| crystal | symmetry | system | method | remark | result |
|---|---|---|---|---|---|
| isolated slab with 8 metal-atom layers built from bulk ferroelectric Pca21 ZrO₂ in the (011) orientation | - | biaxially strained by -3%, bare surfaces, polar axis [001] | r2SCAN+rVV10 | not checked against measurements; it may have no barrier to the lower form; only metastable | vacuum level at the polarization's positive face minus that at its negative face -1.27 eV |
| Al₃Ti | No. 139 | bound Br–vacancy pair, with the vacancy on the Al site,, most stable Al vacancy site, Br with 4 Ti and 8 Al neighbors | DFT-r2SCAN | not checked against measurements | binding energy of interstitial Br to the vacancy (positive if they attract, without zero-point energy) 5.22 eV; binding energy of interstitial Br to the vacancy (positive if they attract, with zero-point energy) 5.22 eV |
| diamond cubic Si | Fd-3m | Te on Si's site next to Te on Si's site, charge +1, spin 1/2, about C3v symmetry, nucleus: Si with 4 Si at 2.35 to 2.36 Å, 4.49 Å from the atom with the most spin, mean of 3 alike | r2SCAN on HSE06 geometries | probably depends on the cell's size; the isotropic part lacks core polarization | isotropic ²⁹Si hyperfine coupling a -18.4 MHz; axial ²⁹Si hyperfine coupling b (A∥ = a + 2b) -0.28 MHz |
| [Co(C₂H₈N₂)(OH)(H₂O)₃]2+ cation in aqueous media | - | octahedral, singlet, ligand bound by 2 amine N; ligand, in any protonation state: ethylenediamine | ωB97M-V/SMD//B3LYP-D4 with 12 explicit outer waters | - | total intrinsic atomic orbital charge on the outer waters 0.33 e |
| bare Mo(110) surface | - | ordered monolayer of the alcohol C10H5F17O (R-OH → RO* + ½ H2, R = 1H,1H,2H,2H-perfluorodecyl), 2.86 molecules/nm², 1 per cell | BEEF-vdW on rev-vdW-DF2 geometries | not checked against measurements | reaction energy per molecule (from the uncoated surface and the gas, negative if favourable) -2.29 eV; work function of the uncoated surface 4.79 eV |
| Ti | No. 194 | free-standing (101̄0) nanofilm (thickness 1.78 nm), 14-atomic-layer slab, Ti-terminated on both sides with an unrelaxed first interlayer spacing of 0.85 Å | PBEsol on rescaled r2SCAN geometries | functionals differ widely on its moments | density of states at the Fermi level 1.20 states/(eV atom) |
| amorphous ZrO₂ layer between (001)-oriented TiN electrodes with an additional 5.2 oxygen atoms per square nanometre | - | Zr atom (bonded to 5 O at 2.08 to 2.18 Å, 1 F at 2.24 Å and 1 N at 2.73 Å; bonded to the added F; 2.7 Å into the amorphous ZrO2 from the electrode's outer plane) at F on O's site (1.9 Å into the amorphous ZrO2 from the electrode's outer plane) in a stack | PBEsol ΔSCF on r2SCAN geometries | atoms' shifts narrowly missed their lab check; one small model of the interface; a final state screened by an electron from the metal, up to 1 eV under the poorly screened one | core-level Zr 3d binding-energy shift (relative to the same atom without the defect) 0.16 eV; initial-state part of the Zr 3d shift (relative to the same atom without the defect) 0.26 eV; final-state (screening) part of the Zr 3d shift (relative to the same atom without the defect) -0.10 eV |
| inward diffusion of S at the Ru(10-11) surface | - | 1.5 S atoms/nm², from its most stable site on the surface to that 2.15 to 4.3 Å deep | BEEF-vdW + harmonic transition-state theory on rescaled rev-vdW-DF2 geometries and vibrations | not checked against measurements; the saddle leads to a state with a displaced host atom | log10 of the rate constant in s⁻¹ (200 °C) -48.2; log10 of the rate constant in s⁻¹ (300 °C) -37.6; log10 of the rate constant in s⁻¹ (400 °C) -30.1 |
| initial complex formed between SiBr₂(OH)₂ and H₂O in the gas phase before protolytic cleavage to SiBr(OH)₃ and HBr | - | multiplicity: singlet | ωB97M-V//ωB97X-D3(BJ) | not checked against measurements | enthalpy at 298 K relative to the separated reactants -30.2 kJ/mol |
| HfO₄Zr | No. 7 | Hᵢ-Ga_Hf complex, polar orthorhombic phase, Hf and Zr in alternate (001) planes, charge -1, spin 1/2, about C1 symmetry, nucleus: Ga with 3 O at 1.87 to 1.99 Å and 1 H at 1.90 Å, part of the defect and with the most spin | PBEsol on HSE06 geometries | this charge is never the stable one; the isotropic part lacks core polarization | isotropic ⁶⁹Ga hyperfine coupling a 4351 MHz; axial ⁶⁹Ga hyperfine coupling b (A∥ = a + 2b) 65.3 MHz |
| amorphous In-Zn mixed oxide with a molar In-to-Zn ratio of 2:1 | - | In atom (bonded to 6 O; 3.98 Å from the defect) at two interstitial H from a split H2 (charge 0; as one H on metal and a hydroxyl; the metals nearest to either H are Zn at 1.8 Å, In at 2.0 Å, Zn at 2.5 Å, In at 2.6 Å and In at 2.6 Å) | HSE06 on r2SCAN geometries | such values missed their lab check, which had only other elements; a learned potential made the glass; the sign means little, as η is near 1 | quadrupole coupling C_Q of ¹¹⁵In -163 MHz |
| Ru solute at the Σ9(114)[11̄0] STGB in fcc Cu | - | on an Cu site in the boundary plane, one solute per 1.08 nm² | DFT-r2SCAN | this method missed its lab check | segregation energy from a substitutional site in bulk Cu (negative if bound) 0.11 eV |
| F-43m GaAs with [Hg_Ga] = 1.4×10²¹ cm⁻³ (6.25% of Ga sites) | - | without spin-orbit coupling, periodic arrangement of neutral dopant atoms, undoped bulk r2SCAN cell dimensions | LAK on r2SCAN geometries | not checked against measurements | number of free holes per dopant 1 |
| vapor-phase conversion of MoF₅ and SiH₂Cl₂ into MoHF₄ and SiHCl₂F by exchange of ligands | - | - | ωB97X-D3(BJ) (ωB97X-V for some structures) | - | activation entropy at 298 K and 1 bar (from separated reactants, doublet path) -183.1 J/(mol K); zero-point contribution to the activation enthalpy (from separated reactants, doublet path) 5.3 kJ/mol |
| (101) surface of α-cristobalite SiO₂ with 4.9 Q³ silanols/nm² | - | band of the O-H stretch of weakly hydrogen-bonded OH bonded to Si (one mode per cell) at the reacting site after the step O-H* + SiH2I2 → O-SiH2I* + HI, 1.6 nm² supercell | rev-vdW-DF2 | not checked against measurements; the product may have lower forms | infrared intensity (per cell, field normal to the surface) 150 km/mol |
| TiSi₂O₆ (amorphous) | - | one NO molecule, at one cell's bottleneck, in a ring of 3 Ti, 4 Si and 7 O atoms, centred 2.12 Å from the nearest atom of the undisturbed glass, closest contact O to O 2.47 Å | r2SCAN+rVV10 | a learned potential made the glass; the search can miss sites where the gas takes an electron or reacts; the top is approximate, as no saddle converged | length of the hop over the barrier 5.2 Å; largest net move of an atom of the glass in the hop over the barrier 0.4 Å; barrier of that single hop from its shallower side (at coarser settings) 0.64 eV; barrier of that single hop from its deeper side (at coarser settings) 0.87 eV |
| product complex of the gas-phase silylation Ni(CH2CHCH2)Cp + Si2Cl6 → Ni(SiCl3)Cp + SiCl3CH2CHCH2 | - | multiplicity: singlet | ωB97M-V//ωB97X-D3(BJ) | not checked against measurements | enthalpy at 298 K relative to the separated reactants -126.9 kJ/mol |
| F substituting for O at the (101) twin boundary in monoclinic HfO2 | - | substituting on the most compressed O site, charge +1, one solute atom per 0.82 nm² | DFT-r2SCAN | not checked against measurements; no finite-size charge correction | segregation energy from a substitutional site in bulk HfO2 (negative if bound) 0.58 eV |
| a shorted capacitor of polar (Pca21) Hf0.5Zr0.5O2 (111) between Ru(0001) electrodes | - | 6 cation planes thick, ordered alloy, hcp Ru strained to fit the film, abrupt single-domain model, polarization counted from cubic fluorite, with Mo in place of the metal of the electrode's first plane at its top interface | PBEsol with a finer k-mesh on r2SCAN+rVV10 geometries | not checked against measurements | energy difference between the polarities (polarized up minus down) 0.06 J/m² |
| the aqueous cleavage of the Si-O bond of SiF3-OAl(OH)3⁻ (a cluster model of a silicate of Al) by F⁻ | - | 3 further explicit waters, etchant at 1 mol/L, associative path | ωB97M-V/SMD//B3LYP-D4 | this method missed its lab check; continuum solvation is poor at so high a charge; includes the metal's uptake of water; the metal may hold too few waters; forms with a further bridge, which can be much lower, were left out | Gibbs energy of the reactant complex relative to the separated reactants (25 °C) 36.8 kJ/mol; Gibbs energy of the first intermediate relative to the separated reactants (adduct, 25 °C) 1.7 kJ/mol; Gibbs energy of the second transition state relative to the separated reactants (Si-O forms, 25 °C) 30.9 kJ/mol; Gibbs energy of the second intermediate relative to the separated reactants (adduct, 25 °C) 23.1 kJ/mol; Gibbs energy of the third transition state relative to the separated reactants (2 H transfers, 25 °C) 48.3 kJ/mol; Gibbs energy of the third intermediate relative to the separated reactants (adduct, 25 °C) 8.9 kJ/mol |
| parallel-plate capacitor of wurtzite-type AlN(0001) with both Cr(001) plates grounded | - | single-domain slab with 8 cation planes, bcc chromium strained to fit it, atomically abrupt interfaces | spin-polarized r2SCAN+rVV10 on geometries relaxed without spin | the same calculation in HSE06 missed its lab check; sensitive to spin | electron barrier (interface that the polarization points away from) 2.58 eV; electron barrier (interface that the polarization points toward) 2.42 eV; hole barrier (interface that the polarization points away from) 2.35 eV; hole barrier (interface that the polarization points toward) 2.51 eV |
| AlN | - | Ga_Al-Ca_Al complex, charge +1, spin 1, about C1 symmetry, nucleus: N with 3 Al at 1.91 to 1.94 Å and 1 Ca at 2.23 Å, 3.75 Å from the atom with the most spin | r2SCAN on HSE06 geometries | - | quadrupole coupling eQVzz/h of ¹⁴N 4.67 MHz; net spin on the atom (in its Voronoi cell) 0.688 electrons |
| InGaZnO4 | P2/m | interstitial N, Ga and Zn ordered in rows, charge 0, spin 1/2, about Cs symmetry, nucleus: In with 6 O at 2.11 to 2.26 Å, 2.93 Å from the atom with the most spin, mean of 2 alike | DFT-HSE06 | - | quadrupole coupling eQVzz/h of ¹¹⁵In 192 MHz; field-gradient asymmetry η 0.27; net spin on the atom (in its Voronoi cell) 0.009 electrons; net s spin on the atom (in its PAW sphere) 0.005 electrons; net p spin on the atom (in its PAW sphere) 0.005 electrons; net d spin on the atom (in its PAW sphere) 0.004 electrons |
| HfNI₃* dissociation to HfI₃* and N* on HfN(100) with mixed Hf/N termination | - | - | harmonic transition-state theory on RPBE//rev-vdW-DF2 | further bonds break past the saddle | log10 of the forward rate constant in s⁻¹ (200 °C) -22.9; log10 of the forward rate constant in s⁻¹ (300 °C) -16.7; log10 of the forward rate constant in s⁻¹ (400 °C) -12.3; log10 of the backward rate constant in s⁻¹ (300 °C, per site at unit coverages) 7.3 |